Computed values

DFT (LDA) gives cubic indium germanate (In2Ge2O7) in Fd-3m (+1% biaxial strain in the (001) plane) (remark: doubtful) a direction-averaged hole mass mh (harmonic mean) of 1.714 mₑ. DFT (r2SCAN) predicts that orthorhombic Hf3CN2 in Cmmm has an average volume per atom of 11.9 Å3/atom. PBE+D3(BJ) gives trigonal Hf2SSe3 in P3m1 (remark: doubtful: the gap is so narrow that the bands may be inverted) an effective mass of electrons of 0.44 mₑ. DFT-PBE predicts that orthorhombic TaMoGe2Si2 in Amm2 has an average volume per atom of 15.1 Å3/atom. PET-OMat-S (machine-learned potential) predicts that cubic NbW3 in Pm-3m has a lowest optical phonon frequency at Γ (imaginary shown as negative) of 82.59 cm-1. PET-OMAD-S (machine-learned potential) predicts that tetragonal ScZnInC2 in P-4m2 has a G_VRH of 48.49 GPa, a polycrystalline Young's modulus (Hill) of 124.7 GPa, a C11 of 172.9 GPa, a C12 of 88.81 GPa, a C13 of 36.84 GPa and a C33 of 202.2 GPa. DFT (LDA) predicts that zinc-blende InP in F-43m has a theoretical minimum vertical band gap of 0.596 eV. As measured, it has a band gap of 1.35 eV (300 K). PBE0@PBE gives orthorhombic GeSi2O6 in C222 (+1% uniaxial strain along [010]) a theoretical minimum vertical band gap of 7.359 eV.